Calculated properties

TaNbAsP (space group Pc), +1% biaxial strain in the (010) plane by r2SCAN meta-GGA → energy relative to the unstrained cell 4.371 meV/atom, mean in-plane stress, positive in tension 4.082 GPa
Ag2 Al1 B1 S4 (space group I-4), biaxially strained by +1.5% in the (001) plane by DFT (PBEsol) → energy relative to the unstrained cell 2.077 meV/atom, mean in-plane stress, positive in tension 1.207 GPa
CuGaCl4 (space group I-4), -2% biaxial strain in the (001) plane by r2SCAN meta-GGA → energy relative to the unstrained cell 0.660 meV/atom, mean in-plane stress, positive in tension -0.223 GPa
Be1 Cd4 Te5 (space group R3m), uniaxially strained by +1% along [0001] by MACE-MPA-0 (machine-learned potential) → energy relative to the unstrained cell 0.618 meV/atom, uniaxial stress, positive in tension 0.592 GPa
Al1 B3 N4 (space group P-43m), uniaxially strained by -0.5% along [110] by PET-OMAD-S+D3(BJ) (machine-learned potential) → energy relative to the unstrained cell 0.305 meV/atom, uniaxial stress, positive in tension -2.927 GPa
A15 V3Au (space group Pm-3n), +1.2% biaxial strain in the (001) plane by r2SCAN+SOC → energy relative to the unstrained cell 5.358 meV/atom, mean in-plane stress, positive in tension 4.952 GPa
CsYSnCl6 (space group P312), -1.5% biaxial strain in the (0001) plane by mBEEF → energy relative to the unstrained cell 1.846 meV/atom, mean in-plane stress, positive in tension -0.463 GPa
Cd1 K2 Si1 Te4 (space group I-42m), under +3.6% shear between [110] and [001] by DFT (PBEsol) → energy relative to the unstrained cell 1.048 meV/atom, shear stress 0.297 GPa